Within r²SCAN, Cu<sub>4</sub>SiP<sub>8</sub> (space group I4<sub>1</sub>/a, tetragonal) is found to have an E<sub>f</sub> of -0.2 eV atom⁻¹.
Ta2VO6 (space group P42/mnm) was studied in r²SCAN+U, where its E<sub>f</sub> equals -3.0 eV atom⁻¹.